Simulation summary

reaction Ir(EtCp)(cod)* → Ir(cyclo[C(CHCH3)CHCHCHCH])(cod)* + H* on Ir(111) precovered with 3.7 CO per nm², 1.61 nm² cell, cod: 1,5-cyclooctadiene | optB88-vdW//rev-vdW-DF2 (remark: the same calculation in rev-vdW-DF2 missed its lab check on clean surfaces' barriers) | activation barrier relative to the adsorbed reactant 0.78 eV
elementary step AlCl₃I* → AlCl₃* + I* on the Al/Cu-terminated θ-CuAl₂(101) surface | RPBE//rev-vdW-DF2 | activation barrier relative to the adsorbed reactant 0.00 eV
the reaction Al(CH3CH(CH2)CH3)2(hfac)* → Al(CH3CH(CH2)CH3)2* + hfac* on Al/Cu-terminated η2-CuAl(001) (axes b < c < a), hfac: hexafluoroacetylacetonate | RPBE//rev-vdW-DF2 (remark: only an estimate, as no saddle converged) | activation barrier relative to the adsorbed reactant 1.33 eV | E<sub>TS</sub> − E(gas-phase reactant) 0.77 eV
the reaction Al(C2H5)Cl* → AlCl* + C2H5* on Al-terminated D023-ZrAl3(110) | r2SCAN+rVV10//rev-vdW-DF2 (remark: the same calculation in rev-vdW-DF2 missed its lab check) | activation barrier relative to the adsorbed reactant 0.37 eV
reaction Ni(tmeda)Cl2* → NiCl2* + tmeda* on Al/Ni-terminated NiAl(110) precovered with 11.0 H per nm², 1.64 nm² cell, tmeda: tetramethylethylenediamine | r2SCAN+rVV10//rev-vdW-DF2 (remark: the same calculation in rev-vdW-DF2 missed its lab check on clean surfaces' barriers; only an estimate, as no saddle converged; may be bound too weakly, as this method favours another spin) | activation barrier relative to the adsorbed reactant 0.68 eV
Hf(NH<sub>2</sub>)F* → Hf(HF)(NH)* on Hf/N-terminated HfN(100) | optB88-vdW//rev-vdW-DF2 (remark: the same calculation in rev-vdW-DF2 missed its lab check; the path's real top is probably higher; probably too high; only an estimate, as no saddle converged; a reactant or product has no intact minimum) | activation barrier relative to the adsorbed reactant 2.90 eV
dissociation of adsorbed SiBr<sub>3</sub>I into SiBr<sub>3</sub>* and I* on Si-terminated Mo<sub>5</sub>Si<sub>3</sub>(110) | optB88-vdW//rev-vdW-DF2 (remark: the same calculation in rev-vdW-DF2 missed its lab check; DFT didn't follow the whole path) | activation barrier relative to the adsorbed reactant 0.08 eV | E<sub>TS</sub> − E(gas-phase reactant) -0.77 eV
the reaction Al(CH3)3* → Al(CH3)2* + CH3* on Al-terminated RuAl(100) precovered with 1.2 (EtCp) per nm², 1.61 nm² cell | RPBE//rev-vdW-DF2 (remark: the barrier may be too high, as the path starts above the reactants' lowest state; the saddle has no imaginary mode on a rigid slab; the layer rearranges into a higher form than its reference, and a lower one may exist; the search may have missed a lower arrangement of the layer) | activation barrier relative to the adsorbed reactant 0.68 eV | E<sub>TS</sub> − E(gas-phase reactant) 0.55 eV